Computed values

| compound | symmetry | theory | n type limit below conduction band [eV] |
|---|---|---|---|
| BaLa2O4 | Pnma | r2SCAN with HSE06 band edges | 0.23 |